a single Pd adatom at a close-packed step of Ta(110) by GGA-PBEsol (remark: the same calculation in r2SCAN+rVV10 missed its lab check on barriers) -> terrace hopping barrier, upper terrace 0.554 eV, activation energy for adatom hopping along the foot of the step 0.512 eV, E_hop for descent over the step (from the upper edge) 1.143 eV, saddle-point energy for hopping down the step relative to the terrace-diffusion saddle point 0.735 eV, exchange barrier for interlayer transport down the step, measured from the upper-edge site 1.074 eV, ES barrier for descent by exchange, E_saddle(step) − E_saddle(terrace) 0.666 eV
lone Pd adatom at a step of Al(100) whose edge runs along a close-packed row by RPBE (remark: the same calculation in r2SCAN+rVV10 missed its lab check on barriers) -> terrace hopping barrier, upper terrace 0.983 eV, activation energy for adatom hopping along the foot of the step 0.540 eV, E_hop for descent over the step (from the upper edge) 1.095 eV, saddle-point energy for hopping down the step relative to the terrace-diffusion saddle point 0.136 eV, exchange barrier for interlayer transport down the step, measured from the upper-edge site 0.454 eV, ES barrier for descent by exchange, E_saddle(step) − E_saddle(terrace) -0.505 eV